{"compound": "adsorbate-free monoclinic ZrO2(-111)", "system": "gain peak (mostly the antisymmetric deformation of CH3 bonded to Si) in the infrared difference spectrum (after less before, reacting groups only, field normal to the surface, 20 cm-1 line width) of the step SiMe3(NMe2) → SiMe3* + NMe2*, computational cell 1.3 nm² in area", "method": "r2SCAN+rVV10", "remark": "not checked against measurements; the product may have lower forms", "IR intensity gain per cell, expressed as a single line of equal peak height [km/mol]": 5.3}